Calculated properties

When polar orthorhombic (Pca21) HfO2 (stress-free) is calculated with HSE (remark: not checked against measurements), the mean high-frequency relative permittivity is 4.42.
When InCl3 adsorbed on bare NiAl(110) (coverage 1.08 per nm², intact) is calculated with r²SCAN+rVV10, the Bader net charge on the adsorbed molecule or its fragments is -0.94 e and the change in surface work function due to the adsorbate is 0.85 eV.
We ran HSE06 (partly with r²SCAN force constants) + T-matrix and Boltzmann transport on an interstitial N atom (N_i) in diamond (C) (neutral charge state, 1 unpaired electron, defect concentration 1 × 10²⁰ cm⁻³, T = 300 K, RTA) (remark: the same calculation in r2SCAN missed its lab check; leaves out scattering by the defect's spin or reorientation; from a small supercell, whose images affect the defect strongly) and found that its 50% accumulation frequency of the lattice thermal conductivity is 6.0 THz and its phonon mean free path at 50% cumulative thermal conductivity is 2000 nm.
We ran r²SCAN+rVV10 on the etch step (*Si)2(*SiBr)SiBr → (*Si)2SiBr2 + *Si (Br moving from its neighbour; once the site has reacted with 1 Br2) on clean Si(100) p(2×2) with asymmetric dimers (surface area of 1.18 nm² per cell) (remark: not checked against measurements; other bonds change too; the product isn't quite the equation's) and found that its reaction energy is 0.39 eV.
When a substitutional Ta impurity (Ta_Cu) in Cu is calculated with GGA-PBEsol (remark: this method missed its lab check), the change in defect formation energy at -1.5% volumetric strain under hydrostatic deformation is 125 meV, the change in defect formation energy at +1.5% volumetric strain under hydrostatic deformation is -116 meV, the ΔEf at -2% biaxial strain in the (111) plane is 205 meV, the ΔEf at +2% biaxial strain in the (111) plane is -203 meV, the change in defect formation energy at -1% strain under uniaxial stress along [100] is 10 meV and the change in defect formation energy at +1% strain under uniaxial stress along [100] is -18 meV.
We ran DLPNO-CCSD(T)/CBS//B3LYP-D4 plus ωB97M-V/SMD solvation on the reaction HF + Si(OH)4 → H2O + SiF(OH)3 in aqueous solution (un-ionized molecules at 1 M in pure water, without explicit solvation) (remark: checked against only a few measurements; the continuum hydrates HF too weakly) and found that its ΔrG(25 °C) is -35.1 kJ/mol.
When an O atom (bonded to 2 In and 1 Ga; 3.19 Å from the defect) at interstitial H (charge +1; as a hydroxyl; nearest metals Ga at 2.5 Å, In at 2.7 Å, Zn at 2.7 Å, In at 2.9 Å and Ga at 2.9 Å) in amorphous 1:2:1 indium-gallium-zinc oxide is calculated with LAK on r²SCAN geometries (remark: such values missed their lab check; a learned potential made the glass), the ¹⁷O quadrupolar coupling constant C_Q is -3.95 MHz.
When a substitutional Be impurity (Be_Ti) in hexagonal close-packed Ti is calculated with RPBE (remark: the same calculation in PBEsol missed its lab check), the relaxation volume ΔV_rel is -8.7 Å³, the slope of the defect formation energy versus biaxial strain in the (001) plane (tensile positive) is 67 meV/% and the ∂E_form/∂ε for [100] uniaxial loading with free lateral relaxation, tensile strain positive is 21 meV/%.
We ran r²SCAN on r²SCAN+rVV10 geometries on a C atom (bonded to H and 2 C; one of 3 alike) of intact adsorbed pyridine on amorphous Al2O3 surface at a coverage of 7.2 OH per nm² (surface coverage 0.90 nm⁻²) (remark: one small patch, and a learned potential made the glass; the surface is metastable, as it has a lower form) and found that its ground-state Bader charge of C is 0.12 e, its q_Bader(C) with the core hole (hole charge included) is -1.25 e, its adsorbate Bader electron gain in the core-hole state (overstates charge transfer) is 0.10 and its highest minus lowest initial-state C 1s core-level shift (CLS) among like atoms is 0.34 eV.
When a vacancy on N's site in BN (F-43m) (charge +3, no free-carrier scattering) is calculated with HSE06 (partly with r²SCAN force constants) + T-matrix and Boltzmann transport (remark: the same calculation in r2SCAN missed its lab check on dopants that give free carriers; the defect's scattering is probably a little low; a lower structure may have been missed; this charge state may not be the stable one), the lattice thermal conductivity at room temperature for a defect concentration of 1 × 10¹⁷ cm⁻³ is 901 W/(m K), the lattice thermal conductivity κL (300 K, 1e18 defects/cm³) is 865 W/(m K), the lattice thermal conductivity (LTC) with 1 × 10^19 defects/cm^3 at room temperature is 658 W/(m K), the lattice contribution to the thermal conductivity at room temperature with 1 × 10²⁰ defects per cm³ is 292 W/(m K) and the κL at room temperature with 1 × 10²¹ defects/cm³ is 95.5 W/(m K).
We ran LAK on rock-salt HfC (r2SCAN-optimized geometry) and found that its average Fermi velocity is 8.06 ×10⁵ m/s.
When the gas-phase dipolar dissociation e⁻ + NbF5(C2H4) → NbF5⁻ + C2H4⁺ + e⁻ is calculated with ωB97M-V//ωB97X-D3(BJ) (remark: not checked against measurements), the minimum energy thermochemically required for the reaction at 0 K is 8.65 eV.